DFT results

RPBE//r2SCAN+rVV10 predicts that the reaction O-H* + O-NbCl4* → (O)2NbCl3* + HCl (later ligand exchange; following O-H* + NbCl5 → O-NbCl4* + HCl; the grafted Nb is bonded to one O and one OH of the surface) on amorphous SiO2 with 4.1×10¹⁴ OH/cm² (lateral cell area of 1.45 nm²) (remark: not checked against measurements; one patch of a glass that a learned potential made) has a reaction energy (to the separated products) of 0.07 eV, a reaction energy (to the separated products, at the best site found) of 0.08 eV, a reaction energy (to the adsorbed products, before desorption) of 0.24 eV and a desorption energy of the gaseous product of -0.17 eV.
rev-vdW-DF2 predicts that CH3C(CH2)OH* → CH3C(CH)OH* + H* on Al/Cu-terminated η2-CuAl(001) (axes b < c < a) (remark: not checked against measurements) has a reaction energy (each species adsorbed separately) of 0.57 eV.
optB88-vdW//rev-vdW-DF2 gives the reaction SiOC(CH3)(CHC(CH3)(O))* → acac* + Si* on Co/Si-terminated CoSi2(110) (acac: acetylacetonate) (remark: not checked against measurements) a reaction energy (each species adsorbed separately) of -0.38 eV.
rev-vdW-DF2 gives the reaction CH3CH2CH2CH2* → CH3CH2CHCH2* + H* on Rh(100) (remark: not checked against measurements) a reaction energy (each species adsorbed separately) of -0.46 eV.
RPBE//rev-vdW-DF2 predicts that the elementary step CH2CCHC* → CH2C* + CHC* on Ir(111) at an N precoverage of 3.9 nm⁻² (lateral cell area: 1.03 nm²) (remark: not checked against measurements) has a reaction energy (each species adsorbed separately) of 0.40 eV.
r2SCAN+rVV10 predicts that the reaction GeH2* → GeH* + H* (decomposition of an adsorbed fragment; the group's H moves to a surface Si atom that is two bonds from its site) bridging the two atoms of one dimer (Si and Si) on otherwise clean Si0.5Ge0.5(001)-(2×1) coherently strained to Si (−2.0% strain) (lateral cell area of 2.36 nm²) (remark: not checked against measurements; one random arrangement of the alloy; the path was followed in a higher electronic state) has a reaction energy of -0.36 eV.
RPBE//r2SCAN+rVV10 predicts that the etch step (*C)3SiH + H2O2(g) → (*C)2SiH(OH) + *C(OH) (H2O2 breaking the Si-C back bond) on H-terminated 4H-SiC(0001) (one H per surface Si atom) (0.98 nm² slab model) (remark: not checked against measurements; on the hexagonally stacked one of this polytype's two terraces; other bonds change too) has a reaction energy (from the separated reactants to the product) of 0.88 eV.
rev-vdW-DF2 predicts that the decomposition of *HCOOH to *HCO and *OH on PF3-modified Ru(0001) (PF3 coverage 2.9 nm⁻²) (lateral cell area: 1.02 nm²) (remark: not checked against measurements) has a reaction energy (each species adsorbed separately) of -0.40 eV.
r2SCAN+rVV10 gives the reaction La-O + NH3 → La-NH2 + H-O of one molecule with one La-O bond in La2Hf2O7 in non-crystalline form (at one typical 2.55 Å bond of the attacked LaO8 unit, leaving-group O attached to 1 Hf and 3 La, its other bonds at 90°, 102° and 103° to this one) (remark: this method missed its lab check on reaction energies; a learned potential made the glass; other bonds change too; the search is unsure in glasses with a metal; the energy may include a settling of the glass) a reaction energy (from the free gas and the empty glass, negative if favourable) of 1.27 eV.
RPBE//rev-vdW-DF2 gives H2(ads) → 2 H(ads) on Al-terminated RuAl(100), Cl precoverage 5.6 nm⁻² (lateral cell area: 1.07 nm²) (remark: not checked against measurements; the search may have missed a lower arrangement of the layer) a reaction energy (each species adsorbed separately) of -0.40 eV.
HSE06-D3(BJ)//r2SCAN+rVV10 predicts that the reaction SiH2Cl* → SiHCl* + H* (decomposition of an adsorbed fragment; the group's H moves to a surface Ge atom that is three or more bonds from its site, and its Si atom bonds to a surface Ge atom that is two bonds from its site) at the two atoms of one dimer (Ge-SiH2Cl and Ge-Cl) on otherwise clean Ge(001)-2×1, strained by −1.5% in its plane (2.48 nm² cell) (remark: not checked against measurements; a state with two lone dangling bonds may have a lower, spin-polarized form; other bonds change too; the reference surface relaxed to a lower form; the surface rearranged as it relaxed) has a reaction energy of 0.50 eV.
r2SCAN+rVV10 predicts that the reaction Si-O + H2S → Si-SH + H-O of one molecule with one Si-O bond in BPSG dielectric containing three boron and two phosphorus atoms per 14 silicon atoms (represented by Si28B6P4O75) (at one 1.6 Å bond selected for low product energy, attacked Si coordinated by 4 O, leaving O by 1 B and 1 Si, Si–O–B angle 140°) (remark: this method missed its lab check on reaction energies; the glass is a bond-switching model) has a reaction energy (from the free gas and the empty glass, negative if favourable) of 0.06 eV.
HSE06-D3(BJ)//r2SCAN+rVV10 predicts that the reaction O-H* + FeCp2 → O-Fe(C5H5)* + CpH (first ligand exchange) on hydroxylated α-Al2O3(0001) surface (15.3 bridging OH nm⁻²) (lateral cell area of 1.37 nm²) (remark: not checked against measurements; its electronic state is in doubt) has a reaction energy (from the separated reactants to the separated products) of 1.07 eV, a reaction energy (from the separated reactants to the separated products, at the best site found) of 0.84 eV, a reaction energy (from the separated reactants to the adsorbed products, before desorption) of 0.66 eV and a desorption energy of the gaseous product of 0.40 eV.
RPBE//rev-vdW-DF2 gives loss of one F atom from adsorbed SiFN(CH3)2 to the surface, forming SiN(CH3)2* and F*, on Si-terminated Mo5Si3(110) (remark: not checked against measurements) a reaction energy (each species adsorbed separately) of 0.11 eV.
r2SCAN+rVV10//rev-vdW-DF2 gives the reaction O2* → 2 O* on Si/Ti-terminated C54-TiSi2(131) (axes a < b < c) (remark: not checked against measurements) a reaction energy (each species adsorbed separately) of -5.82 eV.
rev-vdW-DF2 predicts that Cu–CH3NC(CH2)NCH3 bond scission in Cu(CH3NC(CH2)NCH3)* on the Al/Cu-terminated (101) surface of θ-CuAl2, giving Cu* + CH3NC(CH2)NCH3* (remark: this method puts whole depositions too far uphill) has a reaction energy (each species adsorbed separately) of -0.02 eV.